ferroelectric LN by mBJ (remark: doubtful) => hole effective mass mh* harmonically averaged over directions 2.512 m_0
monoclinic WV3Si2Ge2 (space group Pm), +3% shear strain between [010] and [100] by PET-OMAD-S (machine-learned potential) => total energy per atom referenced to zero strain 0.212 meV/atom, shear stress 0.081 GPa
VCoSi (space group F-43m), +1% biaxial strain in the (001) plane by PBEsol (remark: doubtful) => ε∞ (isotropic average) 27.91, orientationally averaged refractive index in the long-wavelength limit 5.283
Ti2SiN (space group R-3m), +2.25% biaxial strain in the (11-20) plane by PBE => average volume per atom 13.0 Å³ per atom